DFT results

MgHf₂Ni₂, (100) slab, approximately 7 Å thick, indexed in the unit cell of the ordered structure by DFT-PBEsol → electronic density of states near the Fermi level (within about 0.2 eV) 0.805 states/eV per atom
CuZn2AlSe4 in Pm by DFT-HSE06 → average volume per atom 22.6 Å³/atom
YIrAsO in P4/nmm, neutral Ir vacancy, 32-atom cell by DFT-PBEsol → electronic density of states near the Fermi level (within about 0.4 eV) 0.308 states/eV per atom
SrMnSi, (100) film, about 10 Å thick (on the ordered crystal's own axes) by DFT-PBEsol → electronic density of states near the Fermi level (within about 0.2 eV) 0.676 states/eV per atom, spin polarization near the Fermi level -20.06 %, maximum local spin moment 2.407 μB
(100)-oriented SrCrMn₂F₈ surface in #65, 10.5 Å thick by DFT-HSE06 (remark: not the ground state) → ionisation energy 5.03 eV
(101)-oriented Cs₂SeF₄Cl₂ surface in #87, 11.6 Å thick by HISS+SOC → ionisation energy 7.12 eV
Ga₄Al₃P₂As₅ in #8, neutral point defect V_As (site 5 of 5), periodic cell with 42 atoms by DFT-r2SCAN → total magnetic moment per cell 1 μB, maximum local spin moment 0.171 μB
PtNiCu3 in Imm2, (010) surface, 7.0 Å film by DFT (LDA) → electronic density of states near the Fermi level (within about 0.2 eV) 0.962 states/eV per atom
FeCo3Ge in Cmcm by DFT-PBEsol → speed of sound (longitudinal, polycrystalline) 6.070 km s⁻¹, aggregate shear-wave velocity VS 3.111 km s⁻¹, θD from the mean sound velocity 465.6 K
SnGeSi8 in P1, neutral Ge-on-Si antisite (site 6 of 8), 30-atom cell by TM → calculated max. energy gap near EF 0.300 eV, calculated energy separation between the highest filled and lowest empty states 0.300 eV
(010)-oriented TiNiSi-type TiPtGe surface, 3.9 Å thick by DFT-HSE06 (remark: doubtful: it includes the strain energy of another functional's geometry) → specific surface energy 1.85 J m-2
ordered ZnS₀.₄Se₀.₆ in #8, point defect P_Se (site 2 of 3), 1 out of 9 by DFT-PBEsol → cell length a 6.723 Å, cell length b 3.883 Å, length of lattice vector c 16.12 Å, average bond length at the dopant site (4 nearest neighbors) 2.294 Å, volume change per atom -0.946 %
Ca₂TaNb₃Ru₆ in #107 by AM05 (remark: doubtful: it includes the strain energy of another functional's geometry) → E_form -0.17 eV/atom
EuCl2 in Pnma, (010) surface, 6.6 Å film by DFT-HSE06 → calculated band gap Eg 3.38 eV
Pd₆AuSn₁₂ in #148, neutral point defect Auᵢ, 38-atom cell, chemical potentials of the pure elements by DFT-PBEsol → E_f -1.63 eV
(110)-oriented AuSbTe surface in #15, 8.4 Å thick by DFT-r2SCAN → calculated lowest direct bandgap 0.770 eV
RhSbS3, Ni substituting for Rh in a sheet, 1 in 8 by optPBE-vdW (remark: doubtful: the moment doesn't fit the electron count, so bands are partly filled on this k-mesh) → total magnetic moment per cell 1.5 μB, maximum local spin moment 1.046 μB
CuZn₂AlTe₄ in #121, point defect In_Al, 1 out of 5 by SOGGA → calculated max. energy gap near EF 0.911 eV, calculated energy separation between the highest filled and lowest empty states 0.911 eV
BrF6K in R-3m, substitutional Rb impurity at the K site, 1 in 8 by DFT-HSE06 → calculated max. energy gap near EF 5.266 eV, calculated energy separation between the highest filled and lowest empty states 5.266 eV
Zr₄Ta₂C₅ in #12, point defect N_C (site 2 of 3), 1 out of 15 by DFT-PBEsol → electronic density of states near the Fermi level (within about 0.4 eV) 0.291 states/eV per atom
Pt₂Ti₂SiGe in #99 by MVS → electronic density of states near the Fermi level (within about 0.4 eV) 0.449 states/eV per atom
Ca₂TiPt₃Si₄ in #115, neutral point defect Siᵢ, periodic cell with 30 atoms by r2SCAN+D3(BJ)-ATM → electronic density of states near the Fermi level (within about 0.4 eV) 0.430 states/eV per atom
ZrTaIr₂Si₂ in #11 by DFT-HSE06 → electronic density of states near the Fermi level (within about 0.4 eV) 0.358 states/eV per atom
BN in F-43m, In substituting for B, 1 in 27 by MACE-MPA-0 (machine-learned potential) → substitution energy 10.36 eV